Crystal; Space group; System; Theory; Remark; Orbital MR (B ⊥ I, Bλ = 100 T nm, three-axis average) [%]; Orbital MR (B ⊥ I, Bλ = 1000 T nm, three-axis average) [%]; Orbital magnetoresistance with field parallel to current (average of three axes, B times mean free path = 100 T nm) [%]; Orbital magnetoresistance with field parallel to current (average of three axes, B times mean free path = 1000 T nm) [%]
hexagonal YRu3B2; P6/mmm; r2SCAN-relaxed structure; LAK + Boltzmann transport with a constant mean free path; not checked against measurements; 1.6; 38; 0.81; 16
tetragonal Pd5CdP; P4/mmm; r2SCAN-relaxed structure; LAK + Boltzmann transport with a constant mean free path; not checked against measurements; 1.3; 39; 0.51; 12
AuPb3; I-42m; r2SCAN structure; r2SCAN + Boltzmann transport with a constant mean free path; not checked against measurements; 6.0; 110; 3.3; 41
hexagonal CaCu5; P6/mmm; r2SCAN-relaxed structure; LAK + Boltzmann transport with a constant mean free path; not checked against measurements; 3.1; 56; 1.5; 23
B33 ZrNi; Cmcm; r2SCAN cell and atomic positions, with b > c > a; HSE06 + Boltzmann transport with a constant mean free path; "not checked against measurements; the lattice has imaginary phonons at 295 K in one or more functionals"; 0.90; 28; 0.45; 12
tetragonal LaCu2Sn2; P4/nmm; r2SCAN-relaxed structure; HSE06 + Boltzmann transport with a constant mean free path; not checked against measurements; 4.0; 67; 2.2; 30
tetragonal BaIrGe3; I4mm; r2SCAN-relaxed structure; HSE06 + Boltzmann transport with a constant mean free path; not checked against measurements; 0.53; 26; 0.16; 7.1
β1-Mg3In; -; r2SCAN-relaxed structure; HSE06 + Boltzmann transport with a constant mean free path; not checked against measurements; 7.1; 110; 4.0; 47
LuNiB4; Pbam; r2SCAN structure, axes c < a < b; PBEsol + Boltzmann transport with a constant mean free path; not checked against measurements; 2.1; 56; 1.2; 22
orthorhombic YOsB2; Pnma; crystal structure from r2SCAN, cell edges b, a, c in order of increasing length; r2SCAN + Boltzmann transport with a constant mean free path; not checked against measurements; 2.3; 67; 1.2; 19
CsCl-type NiBe; -; r2SCAN-relaxed structure; HSE06 + Boltzmann transport with a constant mean free path; "not checked against measurements; the lattice has imaginary phonons at 295 K in one or more functionals"; 0.72; 24; 0.076; 2.0
tetragonal BaPd2Sb2; I4/mmm; r2SCAN-relaxed structure; r2SCAN with spin–orbit coupling + Boltzmann transport with a constant mean free path; "not checked against measurements; without dispersion, so weakly bound layers or chains may lie too far apart"; 0.66; 24; 0.17; 7.2
L12 YPd3; -; r2SCAN-relaxed structure; PBEsol + Boltzmann transport with a constant mean free path; not checked against measurements; 0.81; 23; 0.31; 11
cubic Li2MgIn; Fm-3m; r2SCAN-relaxed structure; HSE06 + Boltzmann transport with a constant mean free path; not checked against measurements; 0.73; 28; 0.38; 15
tetragonal La2Rh2Cd; P4/mbm; r2SCAN-relaxed structure; r2SCAN with spin–orbit coupling + Boltzmann transport with a constant mean free path; not checked against measurements; 2.5; 63; 0.79; 18
orthorhombic ZrBi2; Pnnm; r²SCAN geometry, c < a < b setting; r2SCAN + Boltzmann transport with a constant mean free path; "not checked against measurements; without dispersion, so weakly bound layers or chains may lie too far apart"; 5.7; 130; 2.0; 19
orthorhombic CaNiGa2; Cmcm; r2SCAN cell and atomic positions, with b > c > a; LAK + Boltzmann transport with a constant mean free path; not checked against measurements; 1.9; 41; 0.47; 12
monoclinic Pd13Ga5; C2/m; structure optimized with r2SCAN, axes chosen so that a > c > b; LAK + Boltzmann transport with a constant mean free path; not checked against measurements; 4.3; 82; 2.3; 34
orthorhombic Pt3Sb2; Ibam; r²SCAN geometry, c < a < b setting; r2SCAN with spin–orbit coupling + Boltzmann transport with a constant mean free path; not checked against measurements; 2.2; 65; 0.88; 19
orthorhombic Rb2Au3Tl; Pmma; relaxed using the r2SCAN functional, a the shortest axis and c the longest; HSE06 + Boltzmann transport with a constant mean free path; not checked against measurements; 3.2; 150; 0.92; 13
Mo3Ir; Pm-3n; r2SCAN structure; r2SCAN + Boltzmann transport with a constant mean free path; "not checked against measurements; the lattice has imaginary phonons at 295 K in one or more functionals"; 4.2; 75; 2.0; 20
orthorhombic PdSn; Pnma; crystal structure from r2SCAN, cell edges b, a, c in order of increasing length; r2SCAN + Boltzmann transport with a constant mean free path; not checked against measurements; 1.6; 34; 0.53; 11
orthorhombic CaPdCd2; Pnma; r²SCAN geometry, c < a < b setting; r2SCAN with spin–orbit coupling + Boltzmann transport with a constant mean free path; not checked against measurements; 6.0; 110; 1.9; 27
AuCu3-type LuGa3; -; r2SCAN-relaxed structure; HSE06 + Boltzmann transport with a constant mean free path; not checked against measurements; 1.5; 37; 1.1; 23